Calculated properties

formula	space group	case	method	result
rhombohedral Cl3Si	R-3, No. 148	-	r2SCAN+D3(BJ)	median photon energy of the optical transitions 10.15 eV
orthorhombic SeO2 (selenium(IV) oxide)	Pmc21, No. 26	-	TASK	median photon energy of the optical transitions 8.248 eV
orthorhombic HRhS2	Pmn21, No. 31	-	G0W0+BSE	median photon energy of the optical transitions 1.764 eV
orthorhombic rubidium silver hafnium selenide (Rb2Ag2HfSe4)	C222, No. 21	-	PBEsol	median photon energy of the optical transitions 4.972 eV
orthorhombic Br3ClK2Pd	Amm2, No. 38	-	r²SCAN	median photon energy of the optical transitions 8.325 eV
tetragonal GaO2SbSe	P4mm, No. 99	+1.5% isotropic strain within the (001) plane	HSE06+BSE	median photon energy of the optical transitions 4.516 eV
monoclinic Al2AsIn3Sb4	C2, No. 5	-	r²SCAN	median photon energy of the optical transitions 3.498 eV
RaPtCl6	R-3m	+1.5% biaxial strain in the (0001) plane	PBEsol	median photon energy of the optical transitions 5.690 eV; strain energy Es 0.767 meV per atom; direction-averaged in-plane stress σip (positive for tension) 0.417 GPa
tetragonal Ca2MgSe7Si2	P-421m, No. 113	-	vdW-DF2	median photon energy of the optical transitions 5.385 eV
TlVF8	Amm2	-	r²SCAN	median photon energy of the optical transitions 6.257 eV
monoclinic Al4BInP6	Cm, No. 8	-	r2SCAN+rVV10	median photon energy of the optical transitions 5.090 eV
ZnTa2O6	P42/mnm	+0.5% biaxial strain in the (100) plane	r²SCAN	median photon energy of the optical transitions 7.172 eV; strain energy Es 0.489 meV per atom; direction-averaged in-plane stress σip (positive for tension) 1.444 GPa
cubic rubidium cobalt hydride (Rb3CoH6)	Fm-3m, No. 225	-1.2% isotropic strain within the (111) plane	TASK	median photon energy of the optical transitions 9.340 eV
rhombohedral lithium tantalum bismuth oxide (Li2TaBiO6)	R3, No. 146	sheared by +3% between the [0001] and [11-20] axes	r²SCAN	median photon energy of the optical transitions 6.291 eV; strain energy Es 3.184 meV per atom; shear stress τ 3.069 GPa
orthorhombic BiSbO4 (bismuth antimonate)	Cmmm, No. 65	-	HSE06	median photon energy of the optical transitions 7.505 eV
tetragonal Cu2S4SiSr	I-42m, No. 121	-	r²SCAN	median photon energy of the optical transitions 6.214 eV